- CdZn2I6 in Fdd2: r²SCAN+rVV10 G 5 GPa, Young's modulus 13 GPa
- CaMg3Ge4As8 in P-4: r²SCAN+rVV10 G 19 GPa, Young's modulus 50 GPa
- VWTc2 in Fm-3m: r2SCAN meta-GGA G 138 GPa, Young's modulus 357 GPa
- Ti2NbO6 in I41/amd: r2SCAN meta-GGA G 54 GPa, Young's modulus 148 GPa